## PdNF in P-1, neutral Pd vacancy, 36 atoms per supercell
GGA-PBEsol results
density of states within about 0.4 eV of the Fermi level: 0.252 states/eV per atom

## Cd4Hg2Se3Te3 in Pm, neutral Hg vacancy (site 2 of 2), 24-atom cell, from the pure elements
MACE-MPA-0 (machine-learned potential) results
defect formation energy: 0.94 eV

## Mo<sub>2</sub>Ru<sub>3</sub>Ni in P3m1
r²SCAN results
density of states within about 0.2 eV of the Fermi level: 1.019 states/eV per atom

## SrAu<sub>3</sub>Sn<sub>2</sub>(1 0 0) surface in C2/m, 8.3 Å thin film
HSE results
remark: doubtful
density of states within about 0.2 eV of the Fermi level: 0.220 states/eV per atom

## Cu<sub>5</sub>Al<sub>2</sub>(0001) surface in R-3m, 14.3 Å thin film
r2SCAN+rVV10 results
density of states within about 0.2 eV of the Fermi level: 0.355 states/eV per atom

## Rh<sub>2</sub>CuSi in P4/mmm, In incorporated on the Si sublattice, 1 out of 8
HSE results
substitution energy: 2.35 eV

## MgMnPd14 in P4/mmm, neutral Pd vacancy (site 2 of 5), 32-atom cell
r2SCAN+rVV10 results
density of states within about 0.4 eV of the Fermi level: 0.987 states/eV per atom
spin polarisation near the Fermi level: -15.81 %
net spin moment of the cell: 15.23 μB
largest spin moment on one atom: 4.273 μB

## WMo<sub>11</sub> in Immm, neutral Mo vacancy (site 1 of 5), 24 atoms per supercell
GGA-PBEsol results
density of states within about 0.4 eV of the Fermi level: 0.688 states/eV per atom

## LiUFe<sub>4</sub>P<sub>4</sub> in Cmmm
r²SCAN results
volume: 12.9 Å³ per atom

## hcp cobalt in P6<sub>3</sub>/mmc
GGA-PBEsol results
lattice constant a: 2.456 Å
lattice constant c: 3.968 Å
measured: a = 2.51, c = 4.068 Å (hcp, 298 K)

## HfZrNbS6 in P312, sheet, 4 layers
vdW-DF-cx results
density of states within about 0.2 eV of the Fermi level: 0.491 states/eV per atom

## ZnV2O4 in I41/amd, Se substituting for Zn, 1 in 4
HSE results
remark: not the ground state; doubtful: it includes the strain energy of another functional's geometry
substitution energy: 6.42 eV